First-principles data

- (1-10)-oriented triclinic V5O6 surface (#2): DFT-r2SCAN E_vac − E_VBM 2.68 eV
- monoclinic NbMnAuSnSi (#11): DFT-r2SCAN heat of formation -0.34 eV/atom
- triclinic GeSi2P4 (#2): r2SCAN+rVV10 theoretical band gap 0.00 eV
- orthorhombic CuMnCrO4 (#74): r2SCAN+rVV10 D_calc 5.57 g/cc, E_hull (compound itself excluded from the hull) 1 meV/atom, crystal binding energy relative to isolated atoms 5.16 eV/atom